Calculated properties

Calculations on a freestanding sheet of ordered Hf0.25Zr0.25Ti0.5S2 (No. 12) (2 layers) with r2SCAN+D3(BJ) yield an ionization potential of 6.4 eV.